Calculated properties

formula & space group & system & theory & max. displacement of host atoms [Å] \\
\hline
orthorhombic cadmium orthostannate & - & neutral native tin interstitial, 28 atoms/cell & DFT-r2SCAN & 2.193 \\
tetragonal Fe₂Na₂OSe₂ & I4/mmm, no. 139 & neutral vacant sodium site, 35 atoms/cell & DFT-PBEsol & 0.129 \\
hexagonal Ga₃IrTa₂ & P6₃/mmc, no. 194 & neutral vacant gallium site, 36 atoms/cell & DFT-r2SCAN & 0.324 \\
orthorhombic ordered Ga₀.₂₅Al₀.₇₅Sb & Amm2, no. 38 & neutral native antimony interstitial, 32 atoms/cell & DFT-r2SCAN & 1.883 \\
trigonal ordered PtS₀.₅Se₁.₅ & P3m1, no. 156 & neutral native sulfur interstitial, 24 atoms/cell & r2SCAN+D3(BJ) & 1.176 \\
TaW3S5Se3 & P3m1 & neutral Cu interstitial, 36-atom cell & r2SCAN+D3(BJ) & 1.463 \\
trigonal PtRuBaO₆ & P312, no. 149 & neutral native oxygen interstitial, 27 atoms/cell & DFT-r2SCAN & 0.807 \\
orthorhombic B₄P₃Sb & Amm2, no. 38 & neutral interstitial fluorine atom, 64 atoms/cell & DFT-r2SCAN & 0.749 \\
hexagonal Ni₆LaGe₄ & P6̄m2, no. 187 & neutral interstitial nitrogen atom, 33 atoms/cell & DFT-r2SCAN & 0.330 \\
tetragonal ordered Zr₀.₂₅Ti₀.₇₅Fe & P4/mmm, no. 123 & neutral interstitial hydrogen atom, 32 atoms/cell & DFT-PBEsol & 0.107 \\
orthorhombic InBi (indium monobismuthide) & Cmce, no. 64 & neutral native indium interstitial, 32 atoms/cell & DFT-PBEsol & 1.131 \\
tetragonal AlRh₂Ti & I4/mmm, no. 139 & neutral antisite titanium on the aluminum sublattice, 32 atoms/cell & DFT-r2SCAN & 0.049 \\
TiSnTaS6 & Cm & neutral Sn interstitial, 27-atom cell & r2SCAN+D3(BJ) & 0.646 \\
tetragonal NiCoY₂B₂N₂ & P4̄m2, no. 115 & neutral native cobalt interstitial, 32 atoms/cell & DFT-PBEsol & 1.471 \\
rhombohedral Ni₃Cu₂Ge₂ & R3̄m, no. 166 & neutral interstitial hydrogen atom, 28 atoms/cell & DFT-r2SCAN & 0.219 \\
cubic perovskite caesium calcium hydride & - & neutral interstitial lithium atom, 40 atoms/cell & DFT-r2SCAN & 0.383 \\
rhombohedral Ir₃Ca₂Si & R3̄m, no. 166 & neutral interstitial hydrogen atom, 24 atoms/cell & DFT-r2SCAN & 0.104 \\
hexagonal BiSnPt₂ & P6̄m2, no. 187 & neutral interstitial nitrogen atom, 32 atoms/cell & DFT-r2SCAN & 0.520 \\
rhombohedral IrRu₄ & R3̄m, no. 166 & neutral interstitial nitrogen atom, 35 atoms/cell & DFT-r2SCAN & 0.132 \\
orthorhombic SnYMg₁₄ & Amm2, no. 38 & neutral interstitial carbon atom, 32 atoms/cell & DFT-r2SCAN & 0.175 \\
orthorhombic TiHfSi & Pnma, no. 62 & neutral native titanium interstitial, 24 atoms/cell & DFT-r2SCAN & 0.470 \\
InGa2AlAs4 & I-42m & neutral Li interstitial, 32-atom cell & DFT-r2SCAN & 0.115 \\
monoclinic Sn₃HfO₈ & P2, no. 3 & neutral interstitial copper atom, 24 atoms/cell & DFT-r2SCAN & 0.181 \\
monoclinic Al₅Cu₃Ir₂ & C2/m, no. 12 & neutral native iridium interstitial, 30 atoms/cell & DFT-r2SCAN & 0.200 \\
monoclinic BaH₂At & Cm, no. 8 & neutral vacant astatine site (7-fold site), 32 atoms/cell & DFT-PBEsol & 0.252 \\
hexagonal BiMn₂Te & P6̄m2, no. 187 & neutral interstitial hydrogen atom, 32 atoms/cell & DFT-PBEsol & 0.200 \\
SrMgPt2Si2 & P-3m1 & neutral Mg interstitial, 54-atom cell & DFT-r2SCAN & 0.455 \\
cubic InZr₇ & Fm3̄m, no. 225 & neutral native zirconium interstitial, 32 atoms/cell & DFT-r2SCAN & 1.457 \\
monoclinic TiZr₄Hf₃N₈ & Cm, no. 8 & neutral native nitrogen interstitial, 48 atoms/cell & DFT-r2SCAN & 0.769 \\
CoPt6Sn & P4/mmm & neutral C interstitial, 32-atom cell & DFT-r2SCAN & 0.286 \\
trigonal Ir₂BaO₆ & P3̄1m, no. 162 & neutral native oxygen interstitial, 27 atoms/cell & DFT-r2SCAN & 0.881 \\
rhombohedral VY₆O₁₂ & R3̄, no. 148 & neutral vacant oxygen site (next to 1 V), 38 atoms/cell & DFT-PBEsol & 0.596 \\